Calculated properties

We ran ωB97M-V//ωB97X-D3(BJ) on dissociative electron attachment to gas-phase TaF4(NCO) yielding F⁻ and TaF3(NCO) (remark: not checked against measurements) and found that its 0 K thermochemical threshold energy is 2.58 eV.
When the gas-phase dissociative electron attachment e⁻ + InCl(OH2) → In(OH2) + Cl⁻ is calculated with ωB97M-V//ωB97X-D3(BJ) (remark: not checked against measurements), the 0 K thermochemical threshold energy is 1.05 eV.
We ran ωB97M-V//ωB97X-D3(BJ) on the gas-phase dissociative electron attachment e⁻ + GeCl3(OH) → GeCl2(OH)⁻ + Cl (remark: not checked against measurements) and found that its 0 K thermochemical threshold energy is 0.29 eV.
We ran ωB97M-V//ωB97X-D3(BJ) on the gas-phase dissociative ionization e⁻ + Nb(OEt) → Nb + OEt⁺ (rearranged) + 2 e⁻ (remark: not checked against measurements) and found that its 0 K thermochemical threshold energy is 10.39 eV.
When the polar dissociation of an isolated SiClBr2 molecule to SiClBr⁺ and Br⁻ by electron impact is calculated with CCSD(T)//ωB97X-D3(BJ) (remark: not checked against measurements), the 0 K thermochemical threshold energy is 8.26 eV.
When the polar dissociation of an isolated SiH2(AsH3) molecule to SiH(AsH3)⁺ and H⁻ by electron impact is calculated with ωB97M-V//ωB97X-D3(BJ) (remark: not checked against measurements), the 0 K thermochemical threshold energy is 9.20 eV.
We ran PBE0-D3(BJ)//ωB97X-D3(BJ) on the gas-phase dissociative ionization e⁻ + CoCp(CO)(NH3) → CoCp(CO) + NH3⁺ + 2 e⁻ (remark: not checked against measurements; a ground state's spin is unsure) and found that its 0 K thermochemical threshold energy is 10.54 eV.
We ran B2GP-PLYP-D3(BJ)//ωB97X-D3(BJ) on the gas-phase dissociative ionization e⁻ + Ta(O)Me3 → TaMe3⁺ + O + 2 e⁻ (remark: not checked against measurements) and found that its 0 K thermochemical threshold energy is 14.96 eV.
We ran r2SCAN-D4//ωB97X-D3(BJ) on the gas-phase DEA channel AlH(OSiH3) + e⁻ → AlH⁻ + SiH3O (remark: not checked against measurements) and found that its 0 K thermochemical threshold energy is 4.03 eV.
We ran CCSD(T)//ωB97X-D3(BJ) on the polar dissociation of an isolated ZrOI2 molecule to ZrI2⁺ and O⁻ by electron impact (remark: not checked against measurements) and found that its 0 K thermochemical threshold energy is 13.36 eV.
We ran CCSD(T)//ωB97X-D3(BJ) on the gas-phase dissociative ionization e⁻ + CHBr3 → CHBr2 + Br⁺ + 2 e⁻ and found that its 0 K thermochemical threshold energy is 14.20 eV.
We ran B2GP-PLYP-D3(BJ)//ωB97X-D3(BJ) on dissociative electron capture by gaseous TaCl2Br3 to give TaClBr3⁻ and atomic chlorine (remark: not checked against measurements) and found that its 0 K thermochemical threshold energy is 1.75 eV.
When the gas-phase dissociative ionization e⁻ + WO → W + O⁺ + 2 e⁻ is calculated with PBE0-D3(BJ)//ωB97X-D3(BJ) (remark: not checked against measurements; includes a large, rough spin-orbit shift; a ground state's spin is unsure), the 0 K thermochemical threshold energy is 20.63 eV.
We ran B2GP-PLYP-D3(BJ)//ωB97X-D3(BJ) on the gas-phase dissociative ionization e⁻ + TiCpH2 → TiCpH + H⁺ + 2 e⁻ (remark: not checked against measurements) and found that its 0 K thermochemical threshold energy is 15.95 eV.
When the gas-phase DEA channel AlCl3(PH3) + e⁻ → AlCl3⁻ + PH3 is calculated with CCSD(T)//ωB97X-D3(BJ) (remark: not checked against measurements), the 0 K thermochemical threshold energy is -0.56 eV.
We ran CCSD(T)//ωB97X-D3(BJ) on the gas-phase DEA channel SiCl(NH3) + e⁻ → SiCl⁻ + NH3 (remark: not checked against measurements) and found that its 0 K thermochemical threshold energy is -0.41 eV.